Simulation summary

hydrogen interstitial near the heterointerface of an amorphous SiO2 film on amorphous InGaZnO4, distance to interface 1 = 5.7 Å, in a-SiO2, CN(O) = 1 at q = +1, CN(Si) = 1 at q = -1 by TASK (remark: one site in one model; a metastable level in HSE06; includes a wider rearrangement of the stack; its depth differs with its charge; the same calculation in HSE06 missed its lab check) -> Et − Ev (0/-1), a-InGaZnO4 1.87 eV
missing O atom with S added, near the boundary of amorphous Al2O3 on amorphous InGaZnO4, 6.4 Å into the a-InGaZnO4 from interface 1 by TASK (remark: one site in one model; a metastable level in HSE06; the glass itself may hold the carrier; its depth differs with its charge; the same calculation in HSE06 missed its lab check) -> Et − Ev (+2/+1), a-InGaZnO4 2.27 eV, Et − Ev (+1/0), a-InGaZnO4 0.22 eV